With RPA@r2SCAN, we obtain for PNO (space group P-4) a total energy with respect to the I212121 structure of 98.56 meV atom⁻¹.